DFT results

According to PBEsol, Co₂Ni₆Cu₂H₅ (P-3m1) has a heat of formation of -0.05 eV atom⁻¹. According to r²SCAN, In₂IrO₅ (C2/c) has an atomic volume of 12.4 Å³/atom. At the r²SCAN level, VPdAu3 (Cm) shows a ρ_calc of 15.21 g cm⁻³, an energy above the convex hull of competing phases of -16 meV/atom, a cohesive energy of the solid of 3.98 eV atom⁻¹ and a density of states at the Fermi level of 0.39 per eV per atom. At the r2SCAN+U level, Fe17O24 (Pm) shows an atomic volume of 11.0 Å³/atom. According to r²SCAN, BaMnSbSe₄ (Pnnm) has a maximum local magnetic moment of 4.14 Bohr magnetons, a saturation magnetic polarisation Js of 0.00 T and an energy of the lowest non-ferromagnetic order relative to the ferromagnetic state of -118 meV per magnetic atom. At the r²SCAN level, YCo (I4₁/amd) shows an atomic volume of 21.0 Å³/atom. At the r²SCAN level, SrIn2RuO6 (P63) shows an atomic volume of 13.2 Å³/atom. At the r²SCAN level, Y₃NiHfN₅ (C2/m) shows a heat of formation of -1.58 eV atom⁻¹.